{"compound": "amorphous InGaZnO4 with 6.9 OH per nm²", "system": "band of the Al-O stretch of O bonded to Al, C and Ga (mixed with the skeletal bend at O bonded to Al, C and Ga; one mode per cell) at the reacting site after the step O-AlMe(OiPr)* + H2O → O-Al(OH)(OiPr)* + CH4 (earlier: AlMe2(OiPr) monomer binds at O-H and loses Me as CH4), 1.2 nm² cell", "method": "r2SCAN+rVV10", "remark": "not checked against measurements; one small patch, and a learned potential made the glass; the product may have lower forms", "IR intensity per cell with the field normal to the surface [km/mol]": 2.2}
{"compound": "Ti substitution for Ru at the coincidence-lattice interface between RuAl(110) and O-terminated α-quartz SiO2(0001)", "system": "one solute atom per 1.26 nm², matched at 10:6 surface cells, rotated by 0°, SiO2 strained by 1.1% and -1%", "method": "r2SCAN meta-GGA", "remark": "this method missed its lab check; an idealized interface, with no sites tried inside the SiO2; the partner has distorted; may not be fully relaxed; the host has moments that may be an artifact; the interface was relaxed in a higher electronic state; the conductor would break within itself first; the fracture surfaces are metastable; the bare oxygen-rich face may have a lower form", "change in Griffith work of interfacial separation per solute atom (Rice-Wang, negative if embrittling), solute on the RuAl fracture surface [eV]": 0.14, "solute-induced change in the work of separation per unit area, with the solute left on the RuAl fracture surface [J/m2]": 0.02}
{"compound": "ZrO2 (polar orthorhombic, No. 29) doped with La and W on 12.5% and 6.25% of the cation sites respectively", "system": "stress-free, one quasi-random Zr26La4W2O64 cell", "method": "r2SCAN meta-GGA", "remark": "not checked against measurements", "a lattice parameter [Å]": 5.374, "b-axis lattice parameter [Å]": 5.153, "unit-cell parameter c [Å]": 5.172}
{"compound": "c-indium(III) oxide", "system": "oxygen-site selenium, charge +4, Se relaxed off the site, like an interstitial beside a vacancy, no free-carrier scattering, 1e20 defects/cm³", "method": "PBEsol (partly with r2SCAN force constants) + T-matrix and Boltzmann transport", "remark": "the same calculation in r2SCAN missed its lab check on dopants that give free carriers; the defect's scattering is probably a little low", "κph at room temperature for a 20 nm phonon-boundary scattering length [W/m-K]": 2.58, "κph at room temperature for a 100 nm phonon-boundary scattering length [W/m-K]": 3.53, "κph at room temperature for a 1000 nm phonon-boundary scattering length [W/m-K]": 5.32}
{"compound": "gaseous Pt(MeCp)Me2", "system": "name: dimethyl(methylcyclopentadienyl)platinum", "method": "G0W0@ωB97X-D3(BJ)//ωB97X-D3(BJ)", "remark": "not checked against measurements", "binding energy of occupied level 13 counted down from the HOMO, degenerate levels counted once [eV]": 13.3, "binding energy of occupied level 14 counted down from the HOMO, degenerate levels counted once [eV]": 13.4, "binding energy of occupied level 15 counted down from the HOMO, degenerate levels counted once [eV]": 13.8, "binding energy of occupied level 16 counted down from the HOMO, degenerate levels counted once [eV]": 13.9, "binding energy of occupied level 17 counted down from the HOMO, degenerate levels counted once [eV]": 14.3, "binding energy of occupied level 18 counted down from the HOMO, degenerate levels counted once [eV]": 14.9}
{"compound": "regular As-As bond with 2 added F atoms near the Al2O3/As-terminated GaAs(001) interface", "system": "1.0 Å into the GaAs from interface 1, the upper As-terminated (001) face of GaAs against Al2O3", "method": "TASK", "remark": "one site in one model; shallow levels aren't counted; the passivant doesn't stay bonded at the defect; the defect moves or rebonds away from this site", "charge state stable throughout the band gap of GaAs [e]": -2}
{"compound": "an O vacancy near the interface of HfO2 on GaN(0001)", "system": "0.8 Å into the amorphous HfO2 from interface 1, the Ga face, (0001), of GaN against HfO2, at a site bonded to 1 Ga + 2 Hf, Fermi level at the VBM of GaN, against O2 molecules", "method": "r2SCAN meta-GGA", "remark": "one site in one model; not checked against measurements", "E_form(q = -1) [eV]": 8.78}
{"compound": "Si DB backed by three O atoms near the Si(001)/SiO2 interface", "system": "3.1 Å into the amorphous SiO2 from interface 1, total charge 0, reaction: Si-F + H2O → Si-OH + HF", "method": "HISS", "remark": "one path at one site in one model; not checked against measurements", "energy of the initial state with respect to a lone neutral passivated site and a free H2O molecule [eV]": -0.21, "TS energy vs. isolated neutral passivated site + H2O(g) [eV]": 1.31, "final-state energy relative to the isolated neutral passivated site and gas-phase H2O [eV]": 0.20}
{"compound": "aqueous cleavage of the Si-O bond of Si-OH at a corner of the cube Si8O12, whose other corners bear H (a cluster model of SiO2) by water", "system": "3 further explicit waters, in pure water, an alternative to the lowest path found, associative path", "method": "ωB97M-V/C-PCM//B3LYP-D4", "remark": "this method missed its lab check", "activation free energy at 25 °C (largest rise from the reactants or any earlier minimum) [kJ/mol]": 110.5}
{"compound": "the reaction Cu(s) + HI(g) → CuI(s) + 1/2 H2(g)", "method": "r2SCAN+rVV10//rev-vdW-DF2", "remark": "not checked against measurements", "reaction energy from total electronic energies [eV]": -0.72, "Gibbs free energy of reaction at 200 °C and 1 bar partial pressure of each gas [eV]": -0.34, "Gibbs free energy of reaction at 300 °C and 1 bar partial pressure of each gas [eV]": -0.27, "Gibbs free energy of reaction at 400 °C and 1 bar partial pressure of each gas [eV]": -0.20}
{"compound": "reaction Ni(CH2CHCH2)(Cp)* → Ni(CH2CCH2)(Cp)* + H* on Ni-terminated δ-Ni2Si(100) (axes b < a < c) precovered with 5.7 CH3 per nm²", "system": "1.05 nm² cell", "method": "harmonic transition-state theory on r2SCAN+rVV10//rev-vdW-DF2", "remark": "the same calculation in rev-vdW-DF2 missed its lab check on clean surfaces' barriers; the layer rearranges into a higher form than its reference, and a lower one may exist; any barrier to entering the layer is left out; may be too fast, as any rise to the separated fragments isn't counted", "decadic logarithm of the reactive sticking coefficient at 300 °C in the absence of blocking by the layer": -4.4}
{"compound": "otherwise clean Si0.5Ge0.5(001)-2×1, strained to the lattice of Si (−2.0%)", "system": "reaction GaCH3* → Ga* + CH3* (decomposition of an adsorbed fragment; the group's CH3 moves to a surface Ge atom that is bonded to its site) bridging neighbouring atoms of two dimers in one row (Si and Si), 2.36 nm² cell", "method": "transition-state theory on rev-vdW-DF2//r2SCAN+rVV10", "remark": "r2SCAN+rVV10 missed its lab check on barriers; one random arrangement of the alloy; the reference surface relaxed to a lower form", "log10 of the rate coefficient for crossing the barrier, in s⁻¹, at 400 °C": 5.5, "log10 of the rate coefficient for crossing the barrier, in s⁻¹, at 600 °C": 7.2, "log10 of the rate coefficient for crossing the barrier, in s⁻¹, at 800 °C": 8.2, "log10 of the rate coefficient for crossing the barrier, in s⁻¹, at 1000 °C": 9.0}